| formula | case | theory | remark | density of electronic states g(E) within roughly 0.4 eV on either side of the Fermi level [states/eV per atom] | spin polarization around the Fermi energy [%] |
|---|---|---|---|---|---|
| gillardite (H$_{6}$Cu$_{3}$NiO$_{6}$Cl$_{2}$) | point defect $\mathrm{Ar_{i}}$ (q = 0), 36 atoms per supercell | DFT-PBEsol | doubtful | 0.221 | 0.27 |